DFT results

* a-MoO3 vs. a-HfO2 substrate pair (the former modeling Mo native oxide with 4.1 OH/nm², the latter with 6.7 OH/nm²), initial uptake of tetrakis(dimethylamido)hafnium after the inhibitor (dimethylamino)trimethylsilane (100 Pa; a full layer wherever it stays), under 10 Pa of precursor: transition-state theory on r²SCAN+rVV10 (no better than guessing on published processes) (remark: this method missed its lab check on sticking probabilities; first steps on ideal surfaces, not a film's selectivity; one patch of a glass that a learned potential made; the limits are for a further step that takes 1 s or no time; this approach missed its lab check on selectivity; uptake on HfO2 is rough; uptake on oxidised Mo is rough) lower limit of log10 of the uptake rate on oxidised Mo over that on HfO2 (150 °C) -3.2, upper limit of log10 of the uptake rate on oxidised Mo over that on HfO2 (150 °C) 9.7